{"compound": "ordered Zr0.2Ti0.8Se2", "space_group": "P-3m1", "system": "neutral native Se interstitial, 45-atom supercell, elemental reference states", "method": "PET-MAD-S 1.6 (machine-learned potential)", "remark": "doubtful: it includes the strain energy of another functional's geometry", "formation enthalpy [eV]": 1.93}
{"compound": "RbSrCl3", "space_group": "Pnma", "system": "(001) surface, 11.4 Å film", "method": "DFT-PBEsol", "ionization potential [eV]": 6.76}
{"compound": "(100)-oriented Co5 Ir1 Ni1 surface", "space_group": "I4mm", "system": "3.8 Å thick", "method": "DFT-PBEsol", "DOS near E_F (about ±0.2 eV) [states/eV per atom]": 1.467, "spin polarisation of the electronic states near the Fermi level [%]": -59.75, "max. atomic spin moment m_s [μ_B]": 1.935}
{"compound": "(110)-oriented Ru1 Ti3 surface", "space_group": "Fm-3m", "system": "11.0 Å thick", "method": "DFT (r2SCAN)", "work function [eV]": 4.17}